At the GAM level, Cu<sub>2</sub>BaSi (100) (#59) (4.2 Å slab) shows a work function φ of 2.88 eV. According to HSE06, ZrHf<sub>3</sub>C<sub>4</sub> (110) (#123) (6.9 Å slab) has a work function φ of 3.82 eV. At the optB88-vdW level, CuCo<sub>4</sub>Sc<sub>5</sub> (110) (#123) (4.3 Å slab) shows a work function φ of 2.70 eV. At the rev-vdW-DF2 level, a (001)-oriented film of AuMg<sub>2</sub>Ba (~13 Å thick, indexed on the ordered crystal's axes, outermost Mg replaced by Li) shows a work function φ of 2.97 eV. According to HSE06, Ga<sub>3</sub>ZnCo<sub>4</sub> (10-10) (#166) (3.5 Å slab) (remark: doubtful) has a work function φ of 4.32 eV. According to r²SCAN, In<sub>2</sub>ZnZr<sub>3</sub> (110) (#123) (8.7 Å slab) has a work function φ of 3.92 eV. At the r2SCAN+rVV10 level, Au<sub>2</sub>NiLa<sub>2</sub> (010) (#12) (6.0 Å slab) shows a work function φ of 3.31 eV. At the optPBE-vdW level, Mo<sub>3</sub>Ti<sub>3</sub>Ge<sub>2</sub>Si (10-10) (#189) (6.0 Å slab) shows a work function φ of 4.34 eV. At the HISS level, Ba<sub>3</sub>Ge<sub>4</sub> (010) (#71) (12.4 Å slab) shows a work function φ of 3.27 eV. According to HISS, Ti<sub>2</sub>WHfO<sub>8</sub> (010) (#65) (10.0 Å slab) has a work function φ of 4.16 eV. At the PBEsol level, PbRhZrLi (110) (#216) (9.2 Å slab) shows a work function φ of 3.33 eV. According to SCAN+rVV10, Al<sub>4</sub>AuPdY<sub>2</sub> (010) (#38) (8.7 Å slab) has a work function φ of 4.15 eV. According to AM05, the (100) surface of PtAl3 (Pnma) (6.8 Å film) has a work function φ of 3.88 eV. At the MGGAC level, Al<sub>3</sub>RuNb<sub>2</sub> (10-10) (#194) (13.4 Å slab) shows a work function φ of 4.16 eV. According to PBEsol, Cu<sub>4</sub>Ag (001) (#12) (8.2 Å slab) has a work function φ of 4.46 eV. At the PBEsol level, Cr<sub>8</sub>N (100) (#136) (12.4 Å slab) shows a work function φ of 4.98 eV. At the LDA level, GaCoMnNb (110) (#216) (4.2 Å slab) shows a work function φ of 4.33 eV. According to r²SCAN, the (11-20) surface of YScCu2Ga2 (P-3m1) (6.4 Å film) has a work function φ of 4.17 eV. According to HSE06, the (110) surface of Fe3Co3Pt2Ni2 (P4mm) (7.9 Å film) has a work function φ of 4.71 eV. At the vdW-DF2 level, a (11-20)-oriented film of PdBaAs (thickness t ≈ 9 Å) shows a work function φ of 3.66 eV. At the LDA level, MgCaSb (100) (#139) (8.8 Å slab) shows a work function φ of 3.26 eV. At the HSE06 level, Ni<sub>2</sub>CoMo<sub>3</sub>Si<sub>3</sub> (010) (#44) (8.1 Å slab) shows a work function φ of 4.57 eV. According to BEEF-vdW, CoIrSc<sub>2</sub> (110) (#225) (6.7 Å slab) (remark: doubtful) has a work function φ of 4.20 eV. At the r²SCAN level, the (100) surface of Ti2TaGe2 (P4/mbm) (13.5 Å film) shows a work function φ of 4.22 eV. According to optB86b-vdW, a (001)-oriented film of SnTaTi (~7 Å thick, outermost Sn replaced by Pb) has a work function φ of 4.10 eV. At the HISS level, the (100) surface of TaMoO4 (Cmmm) (10.4 Å film) shows a work function φ of 4.34 eV. According to vdW-DF-cx, Ga<sub>3</sub>Co<sub>6</sub>Fe (010) (#11) (4.0 Å slab) has a work function φ of 4.64 eV. At the HSE06 level, HfSc<sub>2</sub>Ge<sub>2</sub> (100) (#127) (14.2 Å slab) shows a work function φ of 3.61 eV. According to HSEsol, Fe<sub>3</sub>Si (0001) (#194) (4.1 Å slab) (remark: doubtful) has a work function φ of 4.85 eV. At the PBEsol level, Mo<sub>4</sub>Nb (100) (#87) (10.6 Å slab) shows a work function φ of 4.26 eV. At the HSE06 level, PtTa<sub>5</sub> (010) (#65) (6.7 Å slab) shows a work function φ of 4.69 eV. At the r2SCAN+D3(BJ) level, the (001) surface of Ti5VRh6 (Immm) (12.1 Å film) shows a work function φ of 4.31 eV.